## D022 TaPd3 (I4/mmm), +1.2% uniaxial strain along [100]
DFT-r2SCAN results
remark: without LO-TO splitting
highest-frequency Γ mode without LO–TO splitting: 213 cm⁻¹

## Ti4GaGe (P4/mmm, #123), on the lattice of V4GaGe
DFT-r2SCAN results
average nearest-neighbor distance ⟨dNN⟩: 2.596 Å
mean bond length between the Ti site and its 14 nearest neighbours: 2.788 Å